Calculated properties

CH₃CHCH₂(ads) → CH₃CHCH(ads) + H(ads) on Si-terminated NbSi₂(101̄2) / optB88-vdW//rev-vdW-DF2 (remark: not checked against measurements) / ΔEr (each adsorbed species calculated separately) -0.26 eV
cubic diamond (C), (Cᵢ–Hᵢ) defect complex, charge 0, spin 1/2, about Cs symmetry, nucleus: C with 1 H at 1.01 Å and 3 C at 1.32 to 1.44 Å, part of the defect, 1.32 Å from the atom with the most spin / r²SCAN on HSE06 geometries (remark: in a test radical the isotropic part was over 25% off the all-electron value) / A_iso(¹³C) -26.1 MHz / axial component b of the carbon-13 hyperfine tensor (A∥ = a + 2b) -2.23 MHz
initially bare monoclinic HfO2(-111), after replacing 3.1 O per nm² by 2 F each, 1.31 nm² cell / r²SCAN+rVV10 / energy of the slab's highest occupied electronic state, with the vacuum level at zero -7.39 eV / conduction band edge position of the slab vs. vacuum -2.94 eV
non-crystalline SiCN hydrogenated to 21 at.% H (cell formula Si₄₆N₃₂C₂₆H₂₈), reaction Si-C + HF → Si-F + H-C of one molecule with one Si-C bond, at the top of the barrier for cleaving one typical 1.91 Å bond between the attacked Si center with 2 N and 2 C ligands and a leaving C connected to 1 H and 3 Si at 97, 112 and 127 degrees to that bond / r²SCAN+rVV10 (remark: the glass is a bond-switching model) / net atomic charge on the attacked Si (Bader) 2.92 e / Bader charge of the leaving carbon -1.92 e / QTAIM charge of the molecule's F atom -0.82 e / transferred-H Bader charge 0.38 e
O-adsorbed Cu(100) (θ = 11.8 O/nm², initially adsorbate-free surface), removal of one surface atom as CuO(g), 1.01 nm² surface cell / r²SCAN+rVV10 (remark: not checked against measurements; a rebuilt layer, which a real surface needn't reach; an upper bound) / energy of removal at the most favourable site found, using surface ligands where any are needed 5.88 eV
the gas-phase reaction Sc(acac)3 → Sc(CH3C(O)CHC(CH2)O)(acac) + Hacac, Hacac: acetylacetone (enol), acac: acetylacetonate / ωB97M-V (remark: this method missed its lab check on main-group barriers; the saddle lies below the separated products) / one-step enthalpy of activation, 298 K 178.5 kJ/mol / ΔS‡(298 K, 1 bar), single step -26 J/(mol K)
alpha-quartz SiO₂, (Ga_Si–Hᵢ) defect complex, charge -1, spin 1/2, about C1 symmetry, nucleus: O with 2 Si at 1.60 Å, 2.89 Å from the atom with the most spin / DD-PBE0 on HSE06 geometries (remark: this charge is never the stable one) / isotropic ¹⁷O hyperfine constant A_iso -79.0 MHz / ¹⁷O anisotropic HFCC A_aniso (A∥ = A_iso + 2A_aniso) -7.89 MHz / eQV_zz/h at the ¹⁷O nucleus -5.89 MHz / integrated spin magnetization in the atom's Voronoi volume 0.096 electrons
hcp Ru (112̄3)[11̄00] symmetric tilt grain boundary containing O, 0.83 nm² per solute atom / RPBE (remark: the same calculation in r2SCAN missed its lab check) / solute binding energy at the most stable site relative to an interstitial site in bulk Ru, negative if bound -1.60 eV
gas-phase reaction e + CFBr₂I → CBr₂I + F⁺ + 2e / CCSD(T)//ωB97X-D3(BJ) / thermochemical threshold at 0 K 21.65 eV
O vacancy near the interface of a-HfO₂ on ML WS₂, 1.1 Å into the amorphous HfO2 from interface 1, total charge +2, reaction: H in the O vacancy + H on a nearby anion → the vacancy + H2 / r²SCAN+rVV10 (remark: one path at one site in one model; may include a change elsewhere in the stack; the reactants have a lower arrangement; not checked against measurements) / Ea,fwd 1.06 eV / energy change of the reaction (products minus reactants) -0.07 eV
gaseous Be2Cl4 in the saturated vapor over solid BeCl2, chain structure, space group Ibam, 2 formula units per primitive cell / r²SCAN-D4//rev-vdW-DF2 (remark: the same calculation in rev-vdW-DF2 missed its lab check on differences between like compounds; melting and decomposition are ignored) / yi at T_sat(1 Torr) 0.43
clean W(110), ordered monolayer of the alkyne C12H5F17 (R-C≡CH → RCC* + ½ H2, R = 1H,1H,2H,2H-perfluorodecyl), Γ = 2.36 molecules nm⁻², 1/cell / rev-vdW-DF2 (remark: not checked against measurements) / reaction energy per molecule relative to the uncoated surface and gas-phase molecules (negative = favorable) -4.45 eV / energy change per unit area on reaction of the gas with the uncoated surface (negative if energy is released) -10.5 eV/nm² / Φ_bare 5.08 eV
H-covered Si(001)-2×1, band of the wag of BH2 bonded to two Ge (one mode per cell) at the reacting site after the step BH3(g) + H* → BH2* + H2(g) (at a surface Ge atom next to Ge), 2.4 nm² cell / r²SCAN+rVV10 (remark: the product may have lower forms) / wave number (harmonic) 774 1/cm / harmonic freq. (deuterated, H → D) 619 1/cm
surface reaction Mo(CO)₆(ads) + O(ads) → Mo(CO)₅(ads) + CO₂(ads) on Mo(110) bearing 9.1 preadsorbed O per nm², surface cell area 1.75 nm² / RPBE//rev-vdW-DF2 (remark: the barrier may be too high, as the path starts above the reactants' lowest state; the saddle has no imaginary mode on a rigid slab; the clean surface's cell may differ in width) / coverage-induced shift of the transition-state energy from its clean-surface value, both relative to the gas phase 3.21 eV
β-Si3N4(0001) with 6.0 NH2 and 6.0 NH per nm², F atom (in F4H2NW; bonded to W; accepting an H bond from N; one of 3 alike) of the adsorbed product of the step N-WF5* + NH3 → N-WF4(NH2)* + HF (earlier: WF6 binds at N-H and loses F as HF), coverage 0.67 per nm² / r²SCAN ΔSCF on r²SCAN+rVV10 geometries (remark: not checked against measurements; the product may have lower forms) / F 1s core-level shift with respect to W-bound F in gaseous WF₆ -5.19 eV / F 1s binding-energy shift excluding final-state relaxation, relative to F bound to W in gaseous WF₆ -3.95 eV / final-state contribution to the F 1s core-level shift relative to F bonded to W in gas-phase WF₆ -1.24 eV
hydroxylated α-Al₂O₃(0001) (15.3 bridging OH/nm²), surface Al atom (bonded to 5 O, and to O of the adsorbate; 0.9 Å below the adsorbate-free surface's top heavy atom) beside the adsorbed product of the step OH* + MeSO3H → O3SMe* + H2O, coverage 0.73 × 10¹⁴ cm⁻² / r²SCAN ΔSCF on r²SCAN+rVV10 geometries (remark: its lab check passed, but had no case like this; the product may have lower forms) / EB(Al 2p3/2) − EB(substrate Al 2p3/2) 0.31 eV / Al 2p3/2 core-level shift excluding final-state screening, relative to the same line of the substrate 0.15 eV / final-state component of the Al 2p3/2 CLS (referenced to the substrate line) 0.16 eV